| Formula | Space group | System | Functional | Remark | Result |
|---|---|---|---|---|---|
| NbSn2S3Se3 | P3m1 | pressure: 0.5 GPa | DFT-PBEsol | - | density of states within about 0.2 eV of the Fermi level 0.264 states/eV per atom |
| PtNi3AuZn3 intermetallic | P-4m2 | (100)-plane biaxial strain: -1.6% | DFT (LDA) | doubtful: the average over energy may be far from the value at the Fermi level itself, and can even change the other way | density of states within about 0.2 eV of the Fermi level 0.663 states/eV per atom |
| PtNi3GeSi3 | Pm | pressure: 9 GPa | DFT (r2SCAN) | - | density of states within about 0.2 eV of the Fermi level 0.264 states/eV per atom |
| KLaRu2O6 | I-42m | +1.5% biaxial strain in the (001) plane | LAK | - | density of states within about 0.2 eV of the Fermi level 0.306 states/eV per atom; spin polarisation near the Fermi level -89.63 %; largest spin moment on one atom 1.426 μB |